Calculated properties

Compound & Space group & Case & Theory & Remark & Substitution energy E$_{sub}$ [eV] \\
\hline
TiSiC2 & R3m & N substituting for C (next to 1 Si and 3 Ti), 1 in 14 & PBE & doubtful: it includes the strain energy of another functional's geometry & -2.32 \\
fluorite-type CoSi2 & Fm-3m & Ge substituting for Si, 1 in 16 & PET-OMat-S (machine-learned potential) & - & 0.64 \\
lonsdaleite (C) & P63/mmc & P substituting for C, 1 in 48 & MACE-MPA-0 (machine-learned potential) & - & 3.62 \\
tetragonal yttrium oxychloride & - & point defect Zr$_\text{Y}$, 1 in 8 & PBEsol & doubtful: it includes the strain energy of another functional's geometry & 2.83 \\